compound, case, theory, remark, result
HI adsorbed on the clean Si-Co-Si-terminated CoSi2(111) surface, "coverage 0.91 per nm², intact", r²SCAN+rVV10, "at best metastable, as a reacted form is lower in r2SCAN+rVV10", shortest bond from adsorbate I to surface Co 2.60 Å; largest change in I-H bond length on adsorption 0.045 Å
HI* on Co/Si-terminated CoSi(100), -, rev-vdW-DF2, -, shortest bond from adsorbate I to surface Co 2.56 Å; I-H bond length within the adsorbate 1.66 Å